Simulation summary

the (0001) Rh9TaPu2 surface (P-3m1) (20.4 Å thin film) was studied in r²SCAN, where its density of states within about 0.2 eV of the Fermi level equals 1.827 states/eV per atom. Within HSE06, the (100) surface of PtIn5 (P21/m) (8.3 Å film) is found to have a density of states within about 0.4 eV of the Fermi level of 0.403 states/eV per atom. Within rVV10, a neutral missing sulfur atom (VS) in UAsS (I4/mmm) (calculated in a cell of 30 atoms) (remark: doubtful) is found to have a net spin moment of the cell of 22.14 μB. Within rMGGAC, nickel replacing copper (NiCu) (site 3 of 5) in Cu12Pt3Rh (P4/mmm) (8.33% Ni-doped) is found to have a density of states within about 0.4 eV of the Fermi level of 0.714 states/eV per atom. the (11-20) AuLaAsH surface (P3m1) (8.7 Å thin film) was studied in HSE06, where its calculated band gap equals 1.15 eV. Within HSE06+D3(BJ), a 2D form of Pt2HfSe3Te3 (Cm) (layer count 2) (remark: doubtful: this k-mesh is coarse for a metal) is found to have an ionization energy of 4.96 eV. The (10-10) surface of Sc2CoAl3 (P63/mmc) (13.6 Å film) was studied in r²SCAN, where its work function equals 3.55 eV. Al3V12Ge (Pmmm) was studied in optB88-vdW, where its density of states within about 0.4 eV of the Fermi level equals 1.378 states/eV per atom. Within r²SCAN, the (101) ThCr2Si2-type Rh2BaAs2 surface (I4/mmm) (3.8 Å thin film) is found to have a density of states within about 0.2 eV of the Fermi level of 1.089 states/eV per atom. Neutral interstitial germanium (Ge_i) in Rh2CaGe2 (I4/mmm) (25-atom supercell, elemental reference states) was studied in GGA-PBEsol, where its formation energy equals 3.42 eV. SnNi2Te2 (P6_3/mmc) was studied in rev-vdW-DF2, where its density of states within about 0.2 eV of the Fermi level equals 0.638 states/eV per atom. Within r²SCAN, the (10-10) Au6SrGe surface (R-3m) (9.9 Å thin film) is found to have a mean distance to the nearest neighbour of 2.674 Å, a distance between the film's outermost nuclei of 8.283 Å and a shortest distance between two atoms of 2.465 Å. Within HSE06, Hf5ZrP2As2 (Amm2) is found to have a density of states within about 0.4 eV of the Fermi level of 0.358 states/eV per atom and an energy of mixing from Hf3PAs and Zr3PAs in the Cmcm structure of 4.466 meV/atom. A neutral missing manganese atom (VMn) (next to 2 Fe, 4 Mn and 8 Ni) in Ni5FeMn4 (C2/m) (calculated in a cell of 30 atoms) was studied in HSE06, where its density of states within about 0.4 eV of the Fermi level equals 0.143 states/eV per atom, its spin polarisation near the Fermi level equals 58.08 %, its net spin moment of the cell equals 69 μB and its largest spin moment on one atom equals 4.038 μB. the (10-11) SnPd4Y2 surface (R-3m) (7.7 Å thin film) was studied in PET-OMat-S (machine-learned potential), where its surface energy equals 1.09 J/m². Within GGA-PBEsol, a (10-10) thin film of Al6Cu3Sr2 (around 13 Å in thickness, indices relative to the ordered structure's axes, outermost Cu exchanged for Ni) is found to have a density of states within about 0.2 eV of the Fermi level of 0.455 states/eV per atom. the (110) Ag3Ti4 surface (I4/mmm) (10.2 Å thin film) was studied in r2SCAN+rVV10, where its work function equals 3.97 eV. The neutral lithium interstitial (Li_i) in SiTe2 (silicon ditelluride) (C2/c) (Te-rich environment, 36 atoms per supercell) was studied in PET-OMat-S (machine-learned potential) (remark: doubtful: it includes the strain energy of another functional's geometry), where its formation energy equals -1.36 eV. Within HSE06, lead replacing indium (PbIn) (site 2 of 2) in In2Zn3Se6 (R3) (substituted fraction x = 1/6) (remark: doubtful: it includes the strain energy of another functional's geometry) is found to have a substitution energy of 1.60 eV. Ba2MgAu (R3m) was studied in HSE06, where its density of states within about 0.4 eV of the Fermi level equals 0.809 states/eV per atom. A neutral missing indium atom (VIn) in SnInZr (Cmcm) (calculated in a cell of 36 atoms) was studied in GAM, where its density of states within about 0.4 eV of the Fermi level equals 0.515 states/eV per atom. Within r²SCAN, germanium replacing gallium (GeGa) in GaCuPd2Sc4 (R-3m) (substituted fraction x = 1/4) is found to have a substitution energy of -0.24 eV. Within HSE06, In2Zn5Te8 (I-4m2) is found to have a formation energy of -0.55 eV per atom. Within LAK, Ag4K3CsF12 (P422) (remark: doubtful: it includes the strain energy of another functional's geometry) is found to have a formation energy of -2.20 eV per atom.